First-principles data

compound	symmetry	case	lab value	functional	remark	result
Al5P2As3	R3m	(11-20) surface, 4.0 Å film	-	SevenNet-l3i5 (machine-learned potential)	-	γ_surf 0.6 J/m^2
Ru3Ir5	Amm2, orthorhombic	neutral ruthenium on the iridium site (site 3 of 3), 32-atom cell	-	GGA-PBEsol	-	density of states within about 0.4 eV of the Fermi energy 0.982 states/eV per atom
ordered AlSe0.75S0.25	P3m1, trigonal	neutral copper interstitial, 32-atom cell	-	PBE+D3(BJ)	-	maximum displacement of a host atom from its unrelaxed position 0.166 Å
(010)-oriented PtNiGeSi surface	P21/m, monoclinic	5.3 Å film	-	GGA-PBEsol	-	mean nearest-neighbour distance 2.305 Å; height difference between the highest and lowest nuclei in the film 3.676 Å; minimum interatomic distance 2.216 Å
B33 ZrNi	Cmcm	(001) surface, 4.1 Å film	-	GGA-PBE	-	work function 3.9 eV
(010)-oriented ordered Hf0.5Ti0.5Si2 surface	Amm2, orthorhombic	3.6 Å film	-	RPBE	-	work function 4.3 eV
rubidium fluorosulfite (RbSO2F)	P21/m, monoclinic	(001) surface plane, 6.8 Å film	-	GGA-PBE	doubtful: it includes the strain energy of another functional's geometry	γ_surf 0.2 J/m^2
platinum ditelluride (PtTe2)	P-3m1, trigonal	bromine-for-tellurium substitution, 1 in 18	-	optB88-vdW	-	density of states within about 0.4 eV of the Fermi energy 0.411 states/eV per atom
(100)-oriented cubic palladium diselenide surface	-	6.2 Å film	-	PET-OMat-S (machine-learned potential)	-	γ_surf 0.2 J/m^2
AgLi5AlSn	R3m, rhombohedral	lead-for-silver substitution, 1 in 4	-	revTPSS	-	density of states within about 0.4 eV of the Fermi energy 0.306 states/eV per atom
hafnium(IV) silicate (HfSiO4)	F-43m, cubic	(110) surface plane, 5.8 Å film	-	GGA-PBEsol	-	mean nearest-neighbour distance 1.671 Å; height difference between the highest and lowest nuclei in the film 4.847 Å; minimum interatomic distance 1.543 Å
HfZrGe2O8	C2, monoclinic	indium-for-germanium substitution (site 1 of 2), 1 in 4	-	r²SCAN	-	unit-cell edge length a 7.013 Å; b-axis lattice constant 10.54 Å; length of lattice vector c 4.963 Å; mean distance between the dopant and its 4 nearest neighbours 2.034 Å; atomic volume change ΔΩ/Ω0 3.951 %
zinc tin nitride (ZnSnN2)	Pca21, orthorhombic	(100) surface plane, 11.8 Å film	-	r²SCAN	-	electron affinity (EA) 5.0 eV
wurtzite aluminium arsenide	-	neutral copper interstitial, 36-atom cell	undoped AlAs (F-43m): band gap = 2.15 eV (300 K)	DFT-LDA	-	calculated largest Eg near the Fermi energy 0.356 eV; calculated E_LUMO − E_HOMO 0.000 eV
La2Si3N4O3	P-421m	(100) surface, 11.7 Å film	-	r²SCAN	doubtful: it includes the strain energy of another functional's geometry	γ_surf 2.4 J/m^2
FePtNi6	P4/mmm, tetragonal	neutral nickel vacancy (next to 4 Fe and 8 Ni), 32-atom cell	-	GGA-PBE	-	density of states within about 0.4 eV of the Fermi energy 1.226 states/eV per atom; spin polarisation near the Fermi level -51.13 %; total spin magnetic moment of the cell 26.89 μ_B; highest spin magnetic moment among all atomic sites 2.909 μ_B
(001)-oriented tetragonal tungsten silicide surface	I4/mmm, tetragonal	3.9 Å film	WSi2 (I4/mmm): work function = 4.7 eV (approximate mid-value of reported values)	GGA-PBE	-	work function 4.5 eV
(001)-oriented scheelite-type NaO4I surface	I41/a, tetragonal	5.9 Å film	-	SCAN	-	valence band maximum below the vacuum level 8.7 eV
NbMoS4	P-6m2	-	-	PBE+D3(BJ)	-	unit-cell edge length a 3.224 Å; length of lattice vector c 11.97 Å
Pt4S2SbSe5	Pm, monoclinic	middle pair	-	GGA-PBE	-	density of states within about 0.4 eV of the Fermi energy 0.292 states/eV per atom
(001)-oriented HfPdSi surface	Pnma, orthorhombic	15.0 Å film	-	r²SCAN	-	mean nearest-neighbour distance 2.557 Å; height difference between the highest and lowest nuclei in the film 13.68 Å; minimum interatomic distance 2.447 Å
LaSi2TaO8	I-4m2	-	-	HSE06@PBE	-	calculated largest Eg near the Fermi energy 4.840 eV; calculated E_LUMO − E_HOMO 4.840 eV
(100)-oriented LiBiSeTe surface	Pmn21, orthorhombic	4.5 Å film	-	DFT-LDA	-	electron affinity (EA) 3.9 eV
Al3NPAs	Imm2, orthorhombic	neutral native arsenic interstitial, 30-atom cell	-	HSE	-	calculated E_LUMO − E_HOMO 0.797 eV; total spin magnetic moment of the cell 0.999 μ_B; highest spin magnetic moment among all atomic sites 0.288 μ_B